DFT results

compound	space group	case	theory	magnetic moment of Cu (at the transition state) [μB]	relaxation volume (at the transition state) [Å³]	shortest Cu-Al distance (at the transition state) [Å]
Al (aluminium)	Fm-3m, #225	copper diffusing by the vacancy mechanism, on the Al sublattice, in a pair with one Al vacancy	r²SCAN	0	-5.2	2.47